Simulation summary

Task: estimate the r2SCAN+U result for Sr8MnFe7O24 (space group Pm-3m, no. 221).
Answer: volume 11.4 Å³ per atom

Q: What does DFT-r2SCAN give for BaCoSn3 (space group I4mm)?
A: The nearest neighbours (Co–Sn) is 2.50 Å and the nearest neighbours (Ba–Sn) is 3.48 Å.

Task: estimate the DFT-r2SCAN result for AcRuGeN (space group P4/nmm, no. 129).
Answer: nearest neighbours (Ge–N) 1.93 Å, nearest neighbours (Ru–Ge) 2.42 Å and nearest neighbours (Ac–N) 2.51 Å

Task: estimate the DFT-r2SCAN result for CoPd2S4 (space group Imma, no. 74).
Answer: elastic constant (C11) 170 GPa, elastic constant (C12) 97.0 GPa, elastic constant (C13) 84.6 GPa, elastic constant (C22) 164 GPa, elastic constant (C23) 108 GPa and elastic constant (C33) 166 GPa

Task: estimate the DFT-r2SCAN result for Hf2PdH2 (space group I4/mmm, no. 139).
Answer: electrons per atom (filled shells, Hf 5d) 3.0, band centre from the Fermi level (filled shells, Hf 5d) -3.09 eV, electrons per atom (filled shells, Pd 4d) 9.1, band centre from the Fermi level (filled shells, Pd 4d) -4.08 eV, electrons per atom (filled shells, H 1s) 1.1 and band centre from the Fermi level (filled shells, H 1s) -6.85 eV

Task: estimate the r2SCAN+U result for Ti2WO6 (space group C2/m, no. 12).
Answer: gap slope with pressure -14.7 meV/GPa, theoretical gap slope with log volume 3.39 eV, theoretical least direct gap slope with log volume 3.39 eV, log moment slope with log volume 0.12 and hydrostatic bulk modulus 230 GPa

Q: What does DFT-r2SCAN give for BaRhPF (space group P4/nmm)?
A: The formation energy is -2.25 eV per atom.

Task: estimate the DFT-r2SCAN result for W3Al2GeSi3 (space group C2, no. 5).
Answer: volume 14.2 Å³ per atom

Q: What does DFT-r2SCAN give for Ba4Pt3Au (space group Pmm2)?
A: The states at the Fermi level is 0.31 per eV per atom.

Task: estimate the r2SCAN+U result for CsFeCr2O8 (space group P-3, no. 147).
Answer: nearest neighbours (Cr–O) 1.60 Å, nearest neighbours (Fe–O) 1.99 Å and nearest neighbours (Cs–O) 3.17 Å

Q: What does r2SCAN+U+rVV10 shifted to the HSE06 gap give for K3NaCr2Cl9 (space group P-3m1, no. 164)?
A: The refractive index at long wavelengths is 2.58, the electronic permittivity is 6.65, the refractive index at 589 nm is 1.48, the birefringence at long wavelengths is 1.476, the birefringence at 589 nm is 1.163 and the onset of direct absorption at 1 per μm is 0.53 eV.

Q: What does r2SCAN+U+rVV10 give for CuPd2F6 (space group C2/c, no. 15)?
A: The formation energy is -1.39 eV per atom.